{"compound": "ordered AlSb₀.₁₂₅As₀.₈₇₅", "space_group": "F-43m", "system": "Fe_Al, ordered-alloy host, Wyckoff position 16e, coordinated by 3 As and 1 Sb (mean bond length 2.49 Å)", "method": "r2SCAN with HSE06 band edges", "remark": "a further charge may be stable; this method missed its lab check", "highest stable charge [e]": 0.00, "lowest stable charge [e]": -1}
{"compound": "silicon carbodiimide nitride", "space_group": "Aea2", "system": "Al_Si", "method": "HSE", "remark": "a further charge may be stable; not checked against measurements", "highest stable charge [e]": 0.00}
{"compound": "ordered AlSb₀.₇₅As₀.₂₅", "space_group": "P-43m", "system": "Crᵢ, ordered alloy", "method": "HSE", "remark": "a lower state may be missing; a charge may not be stable; a further charge may be stable; this method missed its lab check", "highest stable charge [e]": 2}
{"compound": "ordered Ga₀.₂₅Al₀.₇₅P", "space_group": "P-43m", "system": "Oᵢ, ordered alloy", "method": "r2SCAN with HSE06 band edges", "remark": "a lower state may be missing", "highest stable charge [e]": 0.00, "lowest stable charge [e]": -2}
{"compound": "galena (lead monosulfide)", "system": "Pt_Pb", "method": "DD-RSH-CAM", "remark": "this method missed its lab check", "highest stable charge [e]": 0.00, "lowest stable charge [e]": -2}
{"compound": "ordered Mg₀.₅Zn₀.₅Se", "space_group": "P-4m2", "system": "Ruᵢ, ordered alloy", "method": "HSE", "remark": "a lower state may be missing; this method missed its lab check", "highest stable charge [e]": 2, "lowest stable charge [e]": 0.00}
{"compound": "ordered Ga₀.₈₇₅Al₀.₁₂₅As", "space_group": "F-43m", "system": "Ag_Al, ordered alloy", "method": "HSE", "remark": "a further charge may be stable", "highest stable charge [e]": 0.00, "lowest stable charge [e]": -2}
{"compound": "B-ditantalum pentoxide", "system": "Ti_Ta", "method": "r2SCAN with HSE06 band edges", "remark": "this method missed its lab check", "highest stable charge [e]": 1}
{"compound": "C-type yttrium sesquioxide", "system": "In_Y, at the 8a Wyckoff position with 6 O nearest neighbours, average distance 2.28 Å", "method": "HSE", "remark": "a charge may not be stable; a further charge may be stable", "highest stable charge [e]": 0.00}
{"compound": "rhombohedral dibismuth tritelluride", "system": "Zn_Bi", "method": "r2SCAN+rVV10 with HSE06 band edges", "remark": "this method missed its lab check", "highest stable charge [e]": 0.00, "lowest stable charge [e]": -1}
{"compound": "zircon (ZrSiO₄)", "system": "Cu_Zr", "method": "DD-RSH-CAM", "remark": "this method missed its lab check", "highest stable charge [e]": 1, "lowest stable charge [e]": -3}
{"compound": "Ge4SeS3", "space_group": "P-1", "system": "K on Ge's site, an ordered alloy, on the 2i site with 3 S neighbours at a mean 2.44 Å", "method": "r2SCAN+rVV10 with HSE06 band edges", "remark": "this method missed its lab check", "highest stable charge [e]": 0.00, "lowest stable charge [e]": -1}
{"compound": "ordered In₀.₂₅Al₀.₇₅P", "space_group": "P-43m", "system": "Sn_Al, ordered alloy", "method": "r2SCAN with HSE06 band edges", "remark": "a further charge may be stable; this method missed its lab check", "highest stable charge [e]": 1, "lowest stable charge [e]": 0.00}
{"compound": "paratellurite (tellurium(IV) oxide)", "system": "Pdᵢ", "method": "r2SCAN with HSE06 band edges", "remark": "a lower state may be missing; a further charge may be stable", "highest stable charge [e]": 4, "lowest stable charge [e]": 0.00}
{"compound": "α-tin(II) oxide", "system": "Cᵢ", "method": "HSE", "remark": "a lower state may be missing; this method missed its lab check", "highest stable charge [e]": 2, "lowest stable charge [e]": -2}
{"compound": "ordered In₀.₅Al₀.₅P", "space_group": "P-4m2", "system": "S_P", "method": "HSE", "remark": "a charge may not be stable; a further charge may be stable; this method missed its lab check", "highest stable charge [e]": 1, "lowest stable charge [e]": -1}